We ran PBEsol on Ag$_{3}$TaS$_{3}$Te (space group R3m) and found that its low-frequency dielectric constant is 6.1.
When Mg2CdTeSe2 (space group Cc) is calculated with PBEsol, the low-frequency dielectric constant is 8.6.
We ran r2SCAN on Ca$_{5}$MgS$_{6}$ (space group C2/m) and found that its low-frequency dielectric constant is 12.6.
We ran PBEsol on SnGeC$_{2}$ (space group Cmmm) and found that its low-frequency dielectric constant is 12.1.
When Mg$_{4}$TaNbN$_{6}$ (space group Cm) (+2.4% isotropic strain within the (100) plane) is calculated with r2SCAN, the low-frequency dielectric constant is 10.1.
When Cd$_{2}$Zn$_{2}$S$_{3}$Se (space group R3m) is calculated with r2SCAN, the low-frequency dielectric constant is 9.3.
We ran r2SCAN+D3(BJ) on vacancy-ordered double perovskite Cs2HfBr6 (space group Fm-3m) (started as I4/m) and found that its low-frequency dielectric constant is 6.1.
When Rb$_{2}$SeO$_{2}$F$_{4}$ (space group I4/m) (lattice fixed to that of Rb$_{2}$TeO$_{2}$F$_{4}$) is calculated with r2SCAN+D3(BJ) (remark: doubtful), the low-frequency dielectric constant is 5.6.
When Zr$_{3}$TiN$_{4}$O$_{2}$ (space group Amm2) is calculated with PBEsol (remark: doubtful: it relaxed to a cell whose proportions differ from the given one's by over 8%), the low-frequency dielectric constant is 18.7.
We ran PBEsol on BeLi2Cl4 (space group I-42m) and found that its low-frequency dielectric constant is 4.6.
We ran PBEsol on Li$_{2}$CaMgBrCl$_{5}$ (space group P1) and found that its low-frequency dielectric constant is 8.7.
When HgGa$_{2}$S$_{2}$Se$_{2}$ (space group C2) (strained +1.5% in shear between [100] and [010]) is calculated with r2SCAN, the low-frequency dielectric constant is 12.0.
When Rb$_{3}$SeO$_{4}$H (space group P-43m) (lattice fixed to that of Cs$_{3}$SeO$_{4}$H) is calculated with r2SCAN, the low-frequency dielectric constant is 9.9.
When LiLa2AuO2Te2 (space group P-4m2) (-0.75% biaxial strain in the (001) plane) is calculated with r2SCAN, the low-frequency dielectric constant is 19.9.
When KLiZnTe$_{2}$ (space group Cm) is calculated with r2SCAN (remark: doubtful), the low-frequency dielectric constant is 9.6.
When Ba$_{3}$LaY$_{3}$O$_{9}$ (space group R3) is calculated with PBEsol, the low-frequency dielectric constant is 20.1.
We ran r2SCAN on CdHfN$_{2}$ (space group R-3m) (+1.6% isotropic strain within the (0001) plane) (remark: doubtful: two programs disagree under PBEsol) and found that its low-frequency dielectric constant is 88.9.
When MgZnS2 (space group I-42d) (at 1 GPa) is calculated with r2SCAN, the low-frequency dielectric constant is 7.2.
In experiments on unstrained KN3 (I4/mcm), the static permittivity is 6.9. We ran r2SCAN on tetragonal KN3 (space group I4/mcm) (-2% uniaxial strain along [100]) and found that its low-frequency dielectric constant is 5.1.
When Cd$_{2}$Mg$_{2}$SSe$_{3}$ (space group P3m1) is calculated with PBEsol (remark: doubtful), the low-frequency dielectric constant is 8.6.
When RbNaLi$_{2}$S$_{2}$ (space group P4mm) is calculated with PBEsol, the low-frequency dielectric constant is 8.7.
We ran PBEsol on Co$_{4}$P$_{4}$SeS$_{3}$ (space group R3) (+2.4% isotropic strain within the (10-10) plane) (remark: doubtful) and found that its low-frequency dielectric constant is 28.5.
When Sr$_{6}$PbO$_{8}$ (space group Fm-3m) is calculated with r2SCAN, the low-frequency dielectric constant is 12.7.
When Al3InS6 (space group Cm) is calculated with r2SCAN, the low-frequency dielectric constant is 6.6.